First-principles data

the reaction Al(CH3CH(CH2)CH3)2(CH3)* → Al(CH3CH(CH2)CH3)2* + CH3* on Al-terminated Al3Ti(110) / r2SCAN+rVV10//rev-vdW-DF2 (remark: the same calculation in rev-vdW-DF2 missed its lab check; no saddle, as the path falls straight to the products; further bonds break past the saddle; the top lies below the separated reactants or products) / ΔE_max of the proposed path vs. adsorbed reactant: -0.01 eV / maximum energy along the proposed reaction path, relative to the gas-phase reactant: -1.12 eV
bare TiN(100) surface, reaction [C4H9S]* + HfCl4 → Cl* + [C4H9S]HfCl3 at a full inhibitor layer of butanethiol (bound by BuSH → C4H9S* + ½ H2; 5.6 per nm²), less one molecule per cell,, simulation cell cross-section 1.78 nm² / rev-vdW-DF2//r2SCAN+rVV10 (remark: not checked against measurements; in the adsorbed product the ligand only bridges to the surface; other bonds change too; the reference layer relaxed to a lower form) / reaction energy from the separated reactants to the adsorbed products: 0.38 eV
a Si dangling bond (backed by one Ge, one O and one Si) near the interface of HfO2/SiO2 on Si0.75Ge0.25(001) strained to Si, 0.6 Å into the Si0.75Ge0.25 from interface 1, the upper (001) face of Si0.75Ge0.25 against SiO2, total charge 0, reaction: Si-F + H2O → Si-OH + HF / HSE06 (remark: one path at one site in one model; not checked against measurements) / energy of the reaction end point, taking the isolated charge-neutral passivated site plus H2O(g) as zero: 0.42 eV
Si-terminated PtSi(011) slab (axes b < a < c) carrying adsorbed SiHI / optB88-vdW//rev-vdW-DF2 (remark: the same calculation in rev-vdW-DF2 missed its lab check) / formation energy relative to SiH4(g), HI(g) and H2(g): -1.46 eV
c-silicon, Hf interstitial defect (Hf_i), charge state +2, S = 1, approximately C_3v symmetry / DD-PBE0 on HSE06 geometries (remark: the ground state is unsure) / integrated spin density summed over all Hf sites: 0.51 electrons / integrated spin density summed over all Si sites: 1.49 electrons
Mo-substituted ZrO2 in the non-polar orthorhombic Pbcn structure with 12.5% dopant and 6.25% compensating vacancies, both on the cation sublattice, unstressed, disorder represented by a single Zr26Mo4O64 quasirandom cell / r²SCAN (remark: not checked against measurements) / minimum pseudocubic lattice parameter: 5.027 Å / bpc (apc ≤ bpc ≤ cpc): 5.118 Å / longest pseudocubic lattice parameter: 5.464 Å
amorphous InGaZnO4 (cooled at 3 K/ps), O atom (bonded to 1 In and 3 Zn; 3.76 Å from the defect) at interstitial H (charge -1; as a hydroxyl; nearest metals Ga at 2.4 Å, In at 2.5 Å, Zn at 2.6 Å, In at 2.6 Å and Ga at 3.5 Å) / r²SCAN (remark: such values missed their lab check; a learned potential made the glass; metals trap two of the electrons, and in HSE06 such forms are almost never as stable as charge +1; includes a lasting rearrangement of the glass; the sign means little, as η is near 1) / ¹⁷O quadrupole coupling constant (C_Q): 1.25 MHz / asymmetry parameter η of the electric field gradient tensor: 0.99
zinc-blende Si0.5Ge0.5, Cu interstitial defect (Cu_i), an ordered alloy, charge 0, spin 1/2, about Td symmetry, nucleus: Si with 4 Ge at 2.40 Å, 9.9 Å from the atom with the most spin, mean of 12 alike / r2SCAN on HSE06 geometries (remark: probably depends on the cell's size) / net unpaired spin inside the atomic Voronoi polyhedron: 0.007 electrons
the gas-phase dissociative ionization e⁻ + GaCl(OH2) → GaCl⁺ + H2O + 2 e⁻ / CCSD(T)//ωB97X-D3(BJ) (remark: not checked against measurements) / thermochemical threshold at 0 K: 10.20 eV
ZrF4(PH3) → ZrF3(PH3) + F (gas phase) / r2SCAN-D4//ωB97X-D3(BJ) (remark: not checked against measurements) / 0 K bond dissociation energy: 6.65 eV
the reaction H2* → 2 H* on Si/Ti-terminated C54-TiSi2(131) (axes a < b < c) / harmonic transition-state theory on optB88-vdW//rev-vdW-DF2 (remark: the same calculation in rev-vdW-DF2 missed its lab check on barriers) / 200 °C forward rate constant, log10(k/s⁻¹): 7.2 / 300 °C forward rate constant, log10(k/s⁻¹): 8.0 / 400 °C forward rate constant, log10(k/s⁻¹): 8.5 / base-10 logarithm of the per-site reverse rate constant in s⁻¹ at 300 °C and unit coverages: 8.2 / log10 of the reactive sticking coefficient at 300 °C: -3.0
the third transition state in the aqueous cleavage of the Ge-F bond of Ge(OH)3-F by water, 3 further explicit waters, in pure water, associative path; at this point: Ge-F breaks / ωB97M-V/SMD//B3LYP-D4 / bond order (Wiberg) of the Ge–F linkage to the departing fragment: 0.12 / central Ge atomic charge (IAO): 1.78 e / IAO charge on the leaving F: -0.62 e